With r2SCAN+rVV10, we obtain for orthorhombic NiSi(001) on top of orthorhombic Pb₃O₄(100) (remark: this method failed a lab check: work of separation) a W_sep of 2.75 J m⁻². Calculations on tetragonal Zr₂Si(101) on top of cubic GaP(110) with r2SCAN+rVV10 (remark: this method failed a lab check: work of separation) yield a W_sep of 2.03 J m⁻². With r2SCAN+rVV10, we obtain for tetragonal BiOI(001) on top of hexagonal MoSe₂(0001) a W_sep of 0.265 J m⁻², a d_min (film–substrate) of 3.83 angstrom and an interface dipole of -0.0303 eV. With r2SCAN+rVV10, we obtain for orthorhombic Ag₂BaSnSe₄(001) on top of hexagonal MgTe(101̄0) a W_sep of 0.471 J m⁻², a d_min (film–substrate) of 2.66 angstrom and an interface dipole of -0.553 eV. With r2SCAN+rVV10, we obtain for Fd-3m Ge(100) on R-3m KLaTe2(01-12) a W_sep of 1.01 J m⁻², a d_min (film–substrate) of 2.62 angstrom and an interface dipole of -0.0517 eV. Calculations on P63/mmc Hf(0001) on Fddd SrN6(001) with r2SCAN+rVV10 (remark: this method failed a lab check: work of separation) yield a W_sep of 3.93 J m⁻². Calculations on cubic BP(110) on top of hexagonal MoTe₂(0001) with r2SCAN+rVV10 yield a W_sep of 0.348 J m⁻², a d_min (film–substrate) of 3.59 angstrom and an interface dipole of 0.215 eV. With r2SCAN+rVV10, we obtain for P4/nmm LaSF(001) on P3121 Te(10-10) a W_sep of 0.318 J m⁻², a d_min (film–substrate) of 3.11 angstrom and an interface dipole of 0.231 eV. Calculations on orthorhombic LaScO₃(001) on top of cubic InP(110) with r2SCAN+rVV10 yield a W_sep of 1.32 J m⁻², a d_min (film–substrate) of 2.15 angstrom and an interface dipole of -1.58 eV. With r2SCAN+rVV10, we obtain for P3121 Te(10-10) on Fm-3m NaF(100) a W_sep of 0.184 J m⁻², a d_min (film–substrate) of 3.23 angstrom and an interface dipole of 0.362 eV. With r2SCAN+rVV10, we obtain for hexagonal Ti₂AlC(0001) on top of cubic PbTiO₃(110) (remark: this method failed a lab check: work of separation) a W_sep of 3.72 J m⁻². Calculations on trigonal MgBr₂(0001) on top of orthorhombic ScAlN₂(010) [wurtzite (10-10)] with r2SCAN+rVV10 yield a W_sep of 0.365 J m⁻², a d_min (film–substrate) of 3.20 angstrom and an interface dipole of -0.501 eV. With r2SCAN+rVV10, we obtain for Pm-3m Ca3SnO(110) on F-43m GaAs(110) a W_sep of 1.03 J m⁻², a d_min (film–substrate) of 2.78 angstrom and an interface dipole of -1.99 eV. Calculations on cubic CaSe(100) on top of trigonal CaMg₂As₂(101̄1) with r2SCAN+rVV10 yield a W_sep of 0.719 J m⁻², a d_min (film–substrate) of 2.58 angstrom and an interface dipole of -0.191 eV. Calculations on P63/mcm Ti5Si3(10-10) on Fd-3m HfMo2(110) with r2SCAN+rVV10 yield a W_sep of 5.42 J m⁻², a d_min (film–substrate) of 2.41 angstrom and a ΔΦ (Ti₅Si₃ relative to HfMo₂) of -0.104 eV. Calculations on tetragonal La₂Pd₂O₅(100) on top of hexagonal WSe₂(0001) with r2SCAN+rVV10 yield a W_sep of 0.405 J m⁻², a d_min (film–substrate) of 2.98 angstrom and an interface dipole of -0.125 eV. Calculations on Im-3m Li(110) on Pnma Ni3B(010), fit 3 with r2SCAN+rVV10 yield a W_sep of 2.86 J m⁻², a d_min (film–substrate) of 2.30 angstrom and a ΔΦ (Li relative to Ni₃B) of -1.18 eV. Calculations on tetragonal SnO(001) on top of hexagonal ZnO(112̄0) with r2SCAN+rVV10 yield a W_sep of 0.789 J m⁻², a d_min (film–substrate) of 2.70 angstrom and an interface dipole of -1.16 eV. Calculations on P-421c Pd4S(110) on Fm-3m RbF(100) with r2SCAN+rVV10 (remark: this method failed a lab check: work of separation) yield a W_sep of 0.595 J m⁻². Calculations on cubic CdS(110) on top of cubic Bi₂Sn₂O₇(110) with r2SCAN+rVV10 yield a W_sep of 0.605 J m⁻², a d_min (film–substrate) of 2.27 angstrom and an interface dipole of 0.416 eV. Calculations on cubic SiC₂N₄(110) on top of cubic CdTe(110) with r2SCAN+rVV10 yield a W_sep of 0.0961 J m⁻², a d_min (film–substrate) of 2.25 angstrom and an interface dipole of 0.0229 eV. With r2SCAN+rVV10, we obtain for tetragonal BaNb₄O₆(001) on top of hexagonal WC(112̄0), fit 3 a W_sep of 2.04 J m⁻², a d_min (film–substrate) of 2.10 angstrom and a ΔΦ (BaNb₄O₆ relative to WC) of -1.78 eV. Calculations on orthorhombic Ag₂O₃(010) on top of cubic Si(100) with r2SCAN+rVV10 yield a W_sep of 7.84 J m⁻², a d_min (film–substrate) of 1.60 angstrom and an interface dipole of 1.39 eV. With r2SCAN+rVV10, we obtain for orthorhombic GeF₂(101) on top of rhombohedral BaTiF₆(112̄0) a W_sep of 0.272 J m⁻², a d_min (film–substrate) of 2.72 angstrom and an interface dipole of -0.299 eV.